Within hybrid DFT (HSE06), the C interstitial near the SiO₂/4H-SiC(1-100) interface (3.9 Å into the 4H-SiC from interface 1, bonded to 1 C + 2 Si at charge +2, bonded to 1 C + 3 Si at charge -2) (remark: one site in one model) is found to have a total spin magnetisation in charge state -2 of 0.00 μ_B, a shortest bond length of the C atom, to C, charge state -2 of 1.478 Å and an intrinsic atomic orbital charge, C atom, q = -2 of -0.88 e. an O vacancy with added NH near the interface of amorphous SiO₂ on amorphous InGaZnO₄ (6.4 Å into the amorphous InGaZnO4 from interface 1) was studied in hybrid DFT (HSE06) (remark: one site in one model; the passivant doesn't stay bonded at the defect), where its total spin magnetisation in charge state +3 equals 1 μ_B and its largest Hirshfeld-projected spin on any one atom, an N atom, charge state +3 equals 0.61 μ_B.